Calculated properties

Q: What does HSE06 hybrid DFT give for the S 2p3/2 core level of Zr2AsPS2 (space group Imm2)?
A: The Fermi-referenced EB is 160.87 eV.

Task: estimate the r2SCAN meta-GGA result for the selenium 3d core state in Hg4TeSeS2 (space group I-42m, no. 121) (reference: 2H-NbSe2, in space group 194).
Answer: Fermi-referenced EB 53.34 eV, XPS binding energy shift 0.24 eV, core-level shift excluding final-state screening 0.25 eV and screening correction to the initial-state core-level shift -0.01 eV

Q: What does r2SCAN meta-GGA give for the Ni 2p core level of L12 Ni3Sn (space group Pm-3m) (reference: NiAl, in space group 221)?
A: The Fermi-referenced EB is 852.05 eV, the XPS binding energy shift is -0.75 eV, the core-level shift excluding final-state screening is -0.50 eV and the screening correction to the initial-state core-level shift is -0.25 eV.

Q: What does r2SCAN meta-GGA give for the Si 2p core level of Y2IrPtSi4 (space group Amm2) (reference: silicon, in space group 227)?
A: The Fermi-referenced EB is 99.07 eV, the XPS binding energy shift is 0.28 eV, the core-level shift excluding final-state screening is 0.64 eV and the screening correction to the initial-state core-level shift is -0.36 eV.

Q: What does r2SCAN meta-GGA give for the zinc 2p core state in TiNiIrZn (space group I-4m2, no. 119) (reference: zinc, in space group 194)?
A: The Fermi-referenced EB is 1021.14 eV, the XPS binding energy shift is -0.66 eV, the core-level shift excluding final-state screening is -0.58 eV and the screening correction to the initial-state core-level shift is -0.08 eV.

Task: estimate the r2SCAN meta-GGA result for the indium 3d core state in ZrAl3-type Pd3In (reference: indium, in space group 139).
Answer: Fermi-referenced EB 443.61 eV, XPS binding energy shift -0.29 eV, core-level shift excluding final-state screening -0.55 eV and screening correction to the initial-state core-level shift 0.26 eV

Q: What does r2SCAN meta-GGA give for the Y 3d core level of Y2AuSn (space group Amm2) (reference: yttrium, in space group 194)?
A: The Fermi-referenced EB is 156.50 eV, the XPS binding energy shift is 0.70 eV, the core-level shift excluding final-state screening is 0.47 eV and the screening correction to the initial-state core-level shift is 0.23 eV.

Q: What does HSE06 hybrid DFT give for the nitrogen 1s core state in Ti2ZnN (space group R-3m, no. 166)?
A: The Fermi-referenced EB is 397.19 eV.

Task: estimate the r2SCAN meta-GGA result for the gallium 2p core state in MAX-phase Ti2GaC (reference: gallium, in space group 64).
Answer: Fermi-referenced EB 1115.69 eV, XPS binding energy shift -0.71 eV, core-level shift excluding final-state screening -0.74 eV and screening correction to the initial-state core-level shift 0.03 eV

Q: What does r2SCAN meta-GGA give for the ruthenium 3d core state in filled skutterudite YRu4P12 (reference: ruthenium, in space group 194)?
A: The Fermi-referenced EB is 279.40 eV, the XPS binding energy shift is -0.60 eV, the core-level shift excluding final-state screening is -1.10 eV and the screening correction to the initial-state core-level shift is 0.50 eV.

Task: estimate the r2SCAN meta-GGA result for the copper 2p core state in HfCuSiAs (space group P4/nmm, no. 129) (reference: copper, in space group 225).
Answer: Fermi-referenced EB 933.54 eV, XPS binding energy shift 0.84 eV, core-level shift excluding final-state screening 0.60 eV and screening correction to the initial-state core-level shift 0.24 eV

Task: estimate the r2SCAN meta-GGA result for the iron 2p core state in CaFeNiAs2 (space group I-4m2, no. 119) (reference: LaFePO, in space group 129).
Answer: Fermi-referenced EB 707.10 eV, XPS binding energy shift 0.30 eV, core-level shift excluding final-state screening 0.35 eV and screening correction to the initial-state core-level shift -0.05 eV

Q: What does r2SCAN meta-GGA give for the carbon 1s core state in Cr2AlC MAX phase (reference: graphite, in space group 194)?
A: The Fermi-referenced EB is 282.59 eV, the XPS binding energy shift is -1.81 eV, the core-level shift excluding final-state screening is -0.54 eV and the screening correction to the initial-state core-level shift is -1.27 eV.

Q: What does r2SCAN meta-GGA give for the strontium 3d core state in CrB-type SrGe (reference: strontium, in space group 225)?
A: The Fermi-referenced EB is 133.45 eV, the XPS binding energy shift is -0.75 eV, the core-level shift excluding final-state screening is -0.84 eV and the screening correction to the initial-state core-level shift is 0.09 eV.

Task: estimate the r2SCAN meta-GGA result for the Pd 3d core level of D022 VPd3 (space group I4/mmm) (reference: palladium, in space group 225).
Answer: Fermi-referenced EB 335.89 eV, XPS binding energy shift 0.81 eV, core-level shift excluding final-state screening 0.41 eV and screening correction to the initial-state core-level shift 0.40 eV

Q: What does r2SCAN meta-GGA give for the Zr 3d core level of Zr9V4S (space group Cmcm) (reference: zirconium, in space group 194)?
A: The Fermi-referenced EB is 178.57 eV, the XPS binding energy shift is -0.23 eV, the core-level shift excluding final-state screening is -0.24 eV and the screening correction to the initial-state core-level shift is 0.01 eV.